Computed values

According to DFT (r2SCAN), the (011) surface plane of KSc2NbS4 (potassium scandium niobium sulfide) [P2/c] (remark: perhaps lowered by a distortion) has a γ_surf of 0.60 J/m2. At the DFT (r2SCAN) level, the (221) surface plane of Nb4Co3NiSn4 intermetallic [P-43m] (nonmagnetic calculation) shows a γ_surf of 1.98 J/m2. At the r2SCAN+rVV10 level, Sr4PdSe3 (strontium palladium selenide) [Cmcm] shows an incompressibility of 45 GPa. At the r2SCANh level, Zn12TlSn12As6P17 [P1] shows a heat of formation of -0.24 eV per atom. At the DFT (r2SCAN) level, MgTi3C2N2 [P4/mmm] shows a mean atomic volume of 9.9 Å^3/atom. At the DFT (LDA) level, the (201) surface plane of Mg5Ag9 intermetallic [Cm] shows a γ_surf of 1.19 J/m2. According to HSE06+D3, Cs3LiAg2TeS2 [Cmcm] has a computed electronic band gap of 1.92 eV. According to r2SCAN+rVV10, FeAl2Te4 (iron aluminum telluride) [R-3m] has a mean atomic volume of 29.5 Å^3/atom.